DFT results

crystal & space group & theory & remark & formation enthalpy [eV atom⁻¹] \\
\hline
PtV2S6 & C2/m & HSE06+D3(BJ) & doubtful: it includes the strain energy of another functional's geometry & -0.83 \\